DFT results

Task: estimate the r²SCAN+rVV10 result for trigonal hafnium molybdate (space group No. 163).
Answer: net moment 0.0 μB per atom

Q: What does the study of adsorption in HSE06 (starting from r²SCAN+rVV10's structures) give for Sc₃TlS₅(100) surface (space group No. 11)?
A: The adsorption energy of CO by HSE06 is -0.42 eV.

Q: What does HSE06 hybrid DFT give for Ga₂GeO₅ (space group No. 58)?
A: The volume is 12 Å³ per atom.

Task: estimate the r2SCAN meta-GGA result for SnTe₂ (tin ditelluride) (space group No. 164).
Answer: energy of formation -0.2 eV per atom

Q: What does r2SCAN meta-GGA give for CrCaTeO₆(0001) surface (space group No. 163)?
A: The surface energy is 0.9 J/m².

Q: What does r²SCAN+rVV10 give for PbZn(BO3)2 (space group P21/c)?
A: The volume is 10 Å³ per atom.

Task: estimate the PBE0 result for tetragonal BaC2 (space group I4/mmm).
Answer: net moment 0.0 μB per atom

Task: estimate the DD-r²SCANH with spin-orbit coupling result for GaTeCl (space group No. 62).
Answer: calculated band gap 3.5 eV

Task: estimate the r2SCAN meta-GGA result for Zn₈N₃H₈O₂F₁₁(101) surface (space group No. 1).
Answer: surface energy 0.3 J/m²

Q: What does r²SCAN+D4 give for Al₄SbSiTe₃ (space group No. 156)?
A: The bulk modulus is 27 GPa.

Task: estimate the HSE06 hybrid DFT result for KPrPd6O8 (space group Pm-3) (remark: 4f levels left out).
Answer: calculated band gap 0.4 eV

Task: estimate the r2SCAN meta-GGA result for Hf₄Mg₂Li₂NaB₁₀(0001) surface (space group No. 156).
Answer: surface energy 0.2 J/m²

Task: estimate the r2SCAN meta-GGA result for Ga₁₆Zn₅Si₃As₂₄(001) surface (space group No. 3) (slab: large).
Answer: adsorption energy of H by r2SCAN -0.72 eV, adsorption energy of O by r2SCAN 0.59 eV and adsorption energy of H less that of O by r2SCAN -1.31 eV

Q: What does r2SCAN meta-GGA give for LaBaS₂(101̄7) surface (space group No. 166)?
A: The work function is 2.4 eV.

Task: estimate the r2SCAN meta-GGA result for the (121) facet of Y₃BO₆ (yttrium oxyborate) (space group No. 62).
Answer: surface energy 1.2 J/m²

Task: estimate the r2SCAN meta-GGA result for the (112) surface of Mo2NiRu (space group I4/mmm) (no spin).
Answer: work function 4.9 eV

Task: estimate the r2SCAN meta-GGA result for NbGaZn₂Li₄S₈(001) surface (space group No. 111).
Answer: surface energy 0.4 J/m²

Task: estimate the r2SCAN meta-GGA result for ordered Ta₁.₅Nb₀.₅Si(111) surface (space group No. 42).
Answer: surface energy 2.7 J/m²

Task: estimate the r²SCAN+U result for WVO₅ (space group No. 2) (remark: the magnetic order is undecided).
Answer: net moment 0.1 μB per atom

Q: What does HSE06 hybrid DFT give for SnRb₂Br₄ (space group No. 65)?
A: The calculated least direct gap is 3.71 eV.

Q: What does r²SCAN+U+rVV10 give for FeGaO₃ (gallium ferrite) (space group No. 148) (remark: with a line 89% as strong at 318 cm⁻¹)?
A: The strongest infrared line is 451 cm⁻¹.

Task: estimate the HSE06 hybrid DFT result for Cs₂GeCl₄ (space group No. 18).
Answer: calculated least direct gap 4.76 eV and calculated band gap with spin-orbit coupling 4.33 eV

Q: What does HSE06 hybrid DFT give for CaB₂C₂ (space group No. 140)?
A: The calculated band gap is 1.0 eV.

Task: estimate the HSE06 with spin-orbit coupling where it matters, at 300 K result for BeAg₂SiSe₄ (space group No. 82).
Answer: density-of-states mass of the holes in HSE06 0.88 mₑ